{"compound": "MoN", "space_group": "Pnma", "system": "dissolved Zr, rich limits set by the pure elements or spontaneous vacancies, ignoring other compounds", "method": "RPBE on r2SCAN geometries", "remark": "the same calculation in r2SCAN missed its lab check; the perfect host can distort, which makes this less sure; this route is in doubt", "equilibrium activation energy of diffusion by Mo vacancies, from its most stable site (Mo-rich) [eV]": 3.10, "equilibrium activation energy of diffusion by Mo vacancies, from its most stable site (N-rich) [eV]": 2.66}
{"compound": "cubic trimolybdenum silicide (Mo3Si)", "space_group": "Pm-3n", "system": "Cr solute, chemical potentials bounded by the elemental phases or spontaneous vacancy formation, competing compounds not considered", "method": "PBEsol on r2SCAN geometries", "remark": "the same calculation in r2SCAN missed its lab check", "equilibrium activation energy of diffusion by Mo vacancies, from its most stable site (Mo-rich) [eV]": 5.02, "equilibrium activation energy of diffusion by Mo vacancies, from its most stable site (Si-rich) [eV]": 4.53}
{"compound": "cubic Mo3Al", "space_group": "Pm-3n", "system": "In solute, chemical potentials bounded by the elemental phases or spontaneous vacancy formation, competing compounds not considered", "method": "RPBE on r2SCAN geometries", "remark": "the same calculation in r2SCAN missed its lab check; this route is in doubt", "equilibrium activation energy of diffusion by Mo vacancies, from its most stable site (Mo-rich) [eV]": 6.87, "equilibrium activation energy of diffusion by Mo vacancies, from its most stable site (Al-rich) [eV]": 5.33}